[HSE] ZB GaAs, vacancy-Mg pair (V_As–Mg_Ga), charge +1, spin 1/2, about C3v symmetry, nucleus: As with 4 Ga at 2.45 to 2.46 Å, 6.03 Å from the atom with the most spin, mean of 6 alike (remark: this charge is never the stable one; not fully relaxed; the isotropic part lacks core polarization; in a test radical the isotropic part was over 25% off the all-electron value): ⁷⁵As hyperfine principal component A1 (ordered by increasing magnitude) = 13.8 MHz, ⁷⁵As principal hyperfine coupling constant of intermediate magnitude = 14.6 MHz, principal HFCC A(⁷⁵As), greatest in magnitude = 17.9 MHz